2H-AlN, substitutional Sc on the Al site neighboring substitutional Zr on the Al site, charge -1, spin 1, about Cs symmetry, nucleus: Al with 4 N at 1.80 to 1.91 Å, 3.2 Å from the atom with the most spin, mean of 2 alike by hybrid DFT (HSE06) (remark: the isotropic part lacks core polarization) → isotropic ²⁷Al hyperfine coupling a 11.3 MHz, axial ²⁷Al hyperfine coupling b (A∥ = a + 2b) 0.71 MHz
sapphire (Al₂O₃), interstitial Ru atom, charge 0, spin 1, about S6 symmetry, nucleus: Al with 6 O at 1.84 to 2.13 Å and 1 Ru at 2.20 Å, 2.2 Å from the atom with the most spin, mean of 2 alike by r2SCAN on HSE06 geometries (remark: the ground state is unsure; the isotropic part lacks core polarization) → isotropic ²⁷Al hyperfine coupling a -25.0 MHz, axial ²⁷Al hyperfine coupling b (A∥ = a + 2b) 0.73 MHz